Simulation summary

We ran r²SCAN ΔSCF on a W atom (bonded to 1 O at 2.10 Å and 8 W at 2.62 to 3.15 Å; in the electrode's outer plane) in a stack of W(110)/a-Al2O3/W(110) (remark: atoms' shifts narrowly missed their lab check; one small model of the interface; the stack has a lower, rebuilt form) and found that its W 4f7/2 CEBE (zero at E_F, scale calibrated to one measured line) is 30.87 eV and its ΔBE (W 4f, vs. electrode-interior mean) is -0.24 eV. We ran r²SCAN on HSE06 geometries on a defect pair of a Ca dopant on an Al site and a Ga dopant on an Al site in aluminum nitride (charge +1, spin 1, about C1 symmetry, nucleus: Al with 4 N at 1.85 to 1.91 Å, 3.93 Å from the atom with the most spin) (remark: the isotropic part lacks core polarization) and found that its ²⁷Al isotropic hyperfine coupling constant is -13.2 MHz and its b(²⁷Al) = (A_∥ − A_iso)/2 is 0.28 MHz.